First-principles data

an isolated pair of neutral O and Cl atoms, lowest electronic state found, relative to the separate atoms / scalar-relativistic CCSD(T) (remark: not checked against measurements) / interaction energy (1.4 Å apart) -2.058 eV
La-doped polar orthorhombic (Pca2_1) ZrO$_{2}$ with La on 6.25% of cation sites, compensating vacancies on 1.56% and uncompensated vacancies on 1.56% of the O sites, at zero stress, one Zr$_{30}$La$_{2}$O$_{62}$ SQS realization, spatially uniform switching, roles of polar and spacer layers exchanged / PBEsol (remark: the same calculation in r2SCAN+rVV10 missed its lab check; real films switch at far lower fields) / intrinsic coercive field from the path's steepest slope (forward) 7.6 MV/cm / intrinsic coercive field from the path's steepest slope (backward) 3.3 MV/cm
a-InGaZnO (In:Ga:Zn = 1:1:4), In atom (bonded to 5 O; 2.83 Å from the defect) at interstitial H (charge +1; as a hydroxyl; nearest metals Ga at 2.5 Å, Zn at 2.5 Å, Zn at 2.6 Å, Zn at 2.7 Å and In at 2.8 Å) / r²SCAN (remark: such values missed their lab check, which had only other elements; a learned potential made the glass) / quadrupole coupling C_Q of ¹¹⁵In 191 MHz / field-gradient asymmetry η 0.84
a free-standing (111) film of 2 cation layers cut from rhombohedral (R3) HfO2, indexed on a 5.1 × 5.1 × 5.1 Å cell, bare, faces named by its polarization as cut / r2SCAN+rVV10 (remark: not checked against measurements; the film left that phase as it relaxed, and what it became depends on the search) / excess energy per surface area (mean of both faces, relative to the crystal) 1.324 J/m² / energy relative to the bulk monoclinic (P21/c) phase 1099.2 meV per cation / vacuum level at the polarization's positive face minus that at its negative face 0.00 eV
CF3CHO adsorbed on Rh(211) / detailed balance with unit sticking on RPBE//rev-vdW-DF2 (remark: the same calculation in rev-vdW-DF2 missed its lab check on binding energies) / log10 of the desorption rate constant in s⁻¹ (200 °C) 10.6 / log10 of the desorption rate constant in s⁻¹ (300 °C) 11.8 / log10 of the desorption rate constant in s⁻¹ (400 °C) 12.7
amorphous InGaZnO4, O atom (bonded to 1 Ga and 2 Zn; 2.77 Å from the defect) at an O vacancy holding one H (charge -1; as H on metal; the missing O was bonded to 1 In, 1 Ga and 2 Zn; nearest metals Zn at 1.9 Å, Zn at 2.1 Å, In at 2.7 Å, Ga at 2.7 Å and Zn at 3.1 Å) / LAK on r2SCAN geometries (remark: such values missed their lab check; a learned potential made the glass; metals trap two of the electrons, and in HSE06 such forms are almost never as stable as charge +1) / quadrupole coupling C_Q of ¹⁷O 4.30 MHz
BH* dissociation to B* and H* on the Co(0001) surface / rev-vdW-DF2 (remark: not checked against measurements) / reaction energy (each species adsorbed separately) 0.25 eV
gas-phase ion-pair formation e⁻ + NHtBu → NtBu⁺ (rearranged) + H⁻ + e⁻, parent molecule: tert-butylaminyl radical / r2SCAN-D4//ωB97X-D3(BJ) (remark: not checked against measurements) / thermochemical threshold energy at 0 K 8.80 eV